First-principles data

| Formula | Case | Functional | Remark | Result |
|---|---|---|---|---|
| aqueous cleavage of the Zn-O bond of Zn(OH)(H2O)2-OZn(OH)(H2O)2 (a cluster model of an oxide of In, Ga, Zn or Sn, such as IGZO or ITO) by oxalic acid | explicit solvation by 3 further H2O, 1 mol dm⁻³ etchant, mechanism in which the metal first coordinates the new ligand | PBE0-D3(BJ)/SMD//B3LYP-D4 | this method missed its lab check; the metal has fewer neighbors than in many solids, so may react far more easily than its film; the metal may hold too few waters; ωB97M-V's barriers on metals are below measured ones; forms with a further bridge, which can be much lower, were left out | Gibbs free energy barrier at 25 °C (largest rise from the reactants or any preceding minimum) 20.2 kJ/mol; base-10 logarithm of the per-bond Eyring rate in s⁻¹ at 25 °C and an etchant concentration of 1 mol L⁻¹ 9.3 |
| Zr(OH)3–OZr(OH)3 + H2O (aqueous Zr–O cleavage, ZrO2 cluster model) | neat H₂O, hydrolytic route, 3 added explicit H₂O | r2SCAN-D4/SMD//B3LYP-D4 | this method missed its lab check; the metal has fewer neighbors than in many solids, so may react far more easily than its film; the metal may hold too few waters; ωB97M-V's barriers on metals are below measured ones; forms with a further bridge, which can be much lower, were left out | Gibbs free energy barrier at 25 °C (largest rise from the reactants or any preceding minimum) 44.9 kJ/mol; log10 of the reaction rate per bond in 1/s from the Eyring equation for pure water at 25 °C 4.9 |